Calculated properties

TiCrIr6 (P4/mmm)
functional: DFT-LDA
density of electronic states g(E) within roughly 0.2 eV on either side of the Fermi level: 0.678 states/eV per atom
spin polarization near the Fermi level: 16.43 %
Voigt–Reuss–Hill shear modulus: 229.9 GPa
modulus of elasticity (Hill average): 568.9 GPa
C$_{11}$: 693.3 GPa
C$_{12}$: 134.7 GPa

InBi (P-6m2)
functional: r2SCAN meta-GGA
density of electronic states g(E) within roughly 0.2 eV on either side of the Fermi level: 0.516 states/eV per atom
average Fermi velocity: 9.931 10⁵ m/s